Formula  Symmetry  System  Method  Remark  Result
the aqueous cleavage of the Si-H bond of Si(SiH3)(OH)2-H (a cluster model of silicon) by NH2O⁻  -  3 further explicit waters, etchant at 1 mol/L, associative path  PBE0-D3(BJ)/SMD//B3LYP-D4  this method missed its lab check  Gibbs free energy of the reactant complex relative to the separated reactants at 25 °C -30.3 kJ/mol; first transition-state free energy with respect to infinitely separated reactants (silicon–oxygen bond formation and hydrogen transfer, 25 °C) 3.4 kJ/mol; Gibbs free energy of the first intermediate (adduct) relative to the separated reactants at 25 °C -7.2 kJ/mol; ΔG_TS2 relative to the free reactants (Si-H breaking, T = 25 °C) 37.2 kJ/mol; second-intermediate free energy referenced to the free reactants (bond broken, entering group bonded to the centre, 25 °C) 3.5 kJ/mol; ΔG‡ for H transfer via TS3 measured from the separated reactants at 25 °C 6.7 kJ/mol
hydroxylated m-ZrO₂(1̄11) slab with 4.5 bridge-bonded OH per nm² of surface  -  surface Zr atom (bonded to 6 O; 1.3 Å below the adsorbate-free surface's top heavy atom) beside the adsorbed product of the step O-H* + GaMe3 → O-GaMe2* + CH4, adsorbed at a surface density of 0.75 × 10¹⁴ per cm²  r²SCAN on r²SCAN+rVV10 geometries  the product may have lower forms  Zr Bader charge (ground state) 2.64 e; Zr Bader charge (core-hole state, incl. hole charge) 2.68 e
amorphous In-Ga mixed oxide with a molar In-to-Ga ratio of 1:1  -  O atom (neighbours Ga at 1.85 Å (which has 5 O), Ga at 1.90 Å (6 O), Ga at 1.95 Å (5 O); 3.39 Å from the defect) at an O vacancy holding one H (charge +1; as H on metal; the missing O was bonded to 1 In and 2 Ga; nearest metals Ga at 1.9 Å, In at 2.3 Å, Ga at 2.8 Å, In at 3.5 Å and In at 3.6 Å)  HSE06 ΔSCF on r²SCAN geometries  not checked against measurements; a learned potential made the glass; without the cell's charged background, about 0.2 eV higher per unit of positive charge  O 1s binding energy relative to the average for oxygen in the defect-free film -0.59 eV
vanadium nitride  P6̄m2  Bi incorporated on the N sublattice  DFT (r2SCAN)  not checked against measurements  dissolution energy of Bi with bulk Bi and N₂ as reference states 14.48 eV
clean Mo(110)  -  band of the Si-C stretch of CH3 bonded to Si (one mode per cell) at the reacting site before the step Cl* + SiMe3* → SiMe3Cl (earlier: SiMe3Cl dissociates at its bond to Cl), slab model with a cell area of 1.1 nm²  DFT (PBEsol)  such values missed their lab check in r2SCAN+rVV10  harmonic frequency 650 cm-1
α-cristobalite SiO₂(101) with a single-silanol surface concentration of 4.9 × 10¹⁴ cm⁻²  -  reaction Ge-O-H* + Sn(NMe2)4 → Ge-O-Sn(NMe2)3* + HNMe2 (next cycle's ligand exchange; following O-H* + GeCl4 → O-GeCl3* + HCl and then O-GeCl3* + H2O → O-GeCl2(OH)* + HCl and then O-GeCl2(OH)* + H2O → O-GeCl(OH)2* + HCl and then O-GeCl(OH)2* + H2O → O-Ge(OH)3* + HCl; the grafted Ge is bonded to one O of the surface), computational cell spanning 1.63 nm^2  r²SCAN+rVV10  -  net charge on the reacting H atom from Hirshfeld population analysis of the transition state 0.07 e; net charge on the reacting Sn atom from Hirshfeld population analysis of the transition state 0.68 e; net charge on the reacting N atom from Hirshfeld population analysis of the transition state -0.13 e; vacuum-referenced highest occupied level of the reacted slab once any volatile product has desorbed -5.32 eV; energy of the slab's lowest unoccupied state relative to the vacuum level after reaction and removal of any gas-phase product -1.80 eV
bare Cu2O(111)  -  C atom (bonded to 2 H, O and C) of intact adsorbed EtOH, coverage 0.81 per nm²  HSE06 ΔSCF on r²SCAN+rVV10 geometries  not checked against measurements; another termination may be more stable; the surface is metastable, as it has a lower form; includes a rearrangement of the slab; less sure, as electrons probably drifted into a level that the hole pulls down  ΔEB(C 1s) relative to gas-phase ethanol (C bonded to 2 H, O and C) -0.13 eV
amorphous oxide with a metal composition of In:Ga:Zn = 10:1:1  -  O atom (bonded to 4 In; 3.42 Å from the defect) at interstitial H (charge -1; as a hydroxyl; nearest metals In at 2.5 Å, In at 2.7 Å, In at 2.8 Å, Ga at 2.8 Å and Ga at 2.9 Å)  HSE06 on r²SCAN geometries  such values missed their lab check; a learned potential made the glass; it may ionize in a larger cell; metals trap two of the electrons, and in HSE06 such forms are almost never as stable as charge +1  ¹⁷O quadrupolar coupling constant C_Q 2.71 MHz
complex formed by RuCl₂(CO)₃ and SiH₃N(CH₃)₂ in the gas phase before they exchange ligands to produce Ru(N(CH₃)₂)Cl(CO)₃ and SiH₃Cl  -  singlet state  PBE0-D3(BJ)//ωB97X-D3(BJ)  not checked against measurements  relative enthalpy at 298 K (vs. separated reactants) -127.2 kJ/mol
OH-covered a-Ta₂O₅ with 4.7 OH nm⁻²  -  reaction O-Zr(NMe2)3* + H2O → O-Zr(NMe2)2(OH)* + HNMe2 (co-reactant's ligand exchange; following O-H* + Zr(NMe2)4 → O-Zr(NMe2)3* + HNMe2; the grafted Zr is bonded to two O and one OH of the surface), 1.27 nm² simulation cell  ωB97M-V//r²SCAN+rVV10  not checked against measurements; one patch of a glass that a learned potential made; other bonds change too; the reference surface relaxed to a lower form; the starting fragment isn't quite the equation's  E(separated products) − E(separated reactants) -0.97 eV; product-complex energy relative to the separated reactants (products adsorbed, not yet desorbed) -1.87 eV; ΔE_des of the gaseous product 0.90 eV
GaAl3P4  P-43m  Y on Ga's site, an ordered alloy  hybrid DFT (HSE06)  -  sole stable charge state 0.00 e
β-gallium oxide  C2/m  Se incorporated on the O sublattice, oxygen site having 4 gallium neighbours, mean distance 2.01 Å, excess of spin-up over spin-down worth 0 μB at charge +4 and 1 μB at charge +3, charge +3 relaxed to a metastable form  HISS  it has rearranged away from the named sites; one charge is never the lowest (negative U); an unsure charge correction; the host also self-traps holes; such values missed their lab check  vertical PL energy, valence band hole captured by the defect at q = +3 0.70 eV
the gas-phase protolysis Ti(CH3)Cl3 + H2O2 → Ti(OOH)Cl3 + CH4  -  -  CCSD(T)//ωB97X-D3(BJ)  the same calculation in ωB97M-V missed its lab check on activation energies; its basis overbinds saddles with such heavy atoms, so the barrier is probably too low  ΔH‡(298 K) relative to separated reactants on the singlet surface 24.5 kJ/mol
Si₀.₅Ge₀.₅(100) 2×1 with a single Cl bonded to each dimer atom  -  etch step H(g) → H (on its neighbour Si), with the surface's Si-Si parted (the first reaction of H• near the Si-Si back bond of (*Ge)(*GeCl)(*Si)SiCl), in-plane supercell area: 1.22 nm2  transition-state theory on RPBE//r²SCAN+rVV10  r2SCAN+rVV10 missed its lab check on barriers; a lower path may exist; another bond may react more easily; one random arrangement of the alloy; semilocal DFT tends to lower or remove radicals' barriers; the saddle may be that of another motion  log10 of the rate per empty site in s⁻¹ for gas-phase reactant at 1 Torr crossing the barrier at 25 °C 1.4; log10 of the rate per empty site in s⁻¹ for gas-phase reactant at 1 Torr crossing the barrier at 250 °C 3.1; log10 of the rate per empty site in s⁻¹ for gas-phase reactant at 1 Torr crossing the barrier at 600 °C 4.0
the reaction Ru(chd)(CO)3* → Ru(chd)(CO)2* + CO* on Al-terminated RuAl(100) precovered with 16.1 H per nm²  -  1.61 nm² cell, chd: 1,3-cyclohexadiene  harmonic transition-state theory on rev-vdW-DF2  this method missed its lab check on clean surfaces' barriers; the saddle has no imaginary mode on a rigid slab; the saddle is mainly another motion than the bond's breaking; may be too fast, as any rise to the separated fragments isn't counted  log10 k_fwd (s⁻¹) at 200 °C 9.1; log10 k_fwd (s⁻¹) at 300 °C 9.5; log10 k_fwd (s⁻¹) at 400 °C 9.7; log10 of the probability of reaction per impinging gas molecule at 300 °C, provided the layer does not block it 0.0
α-quartz germanium dioxide  P3₁21  F incorporated on the O sublattice next to Al incorporated on the Ge sublattice, lowest-energy configuration for each charge state  hybrid DFT (HSE06)  the supercell may bias an open shell's anisotropy; not checked against measurements  variation in defect formation energy with Fermi level at the top of the valence band, charge state +1, isotropic volume change of -1.5% 6 meV; variation in defect formation energy with Fermi level at the top of the valence band, charge state +1, isotropic volume change of +1.5% -8 meV; formation energy at -2% (001) biaxial strain relative to the unstrained crystal, charge state +1, Fermi level at the valence band maximum 11 meV; formation energy at +2% (001) biaxial strain relative to the unstrained crystal, charge state +1, Fermi level at the valence band maximum 0 meV; strain-induced shift in formation energy for the lowest-energy defect orientation, uniaxial stress along [100], -1% strain, q = +1, EF = E_VBM -6 meV; strain-induced shift in formation energy for the lowest-energy defect orientation, uniaxial stress along [100], +1% strain, q = +1, EF = E_VBM -3 meV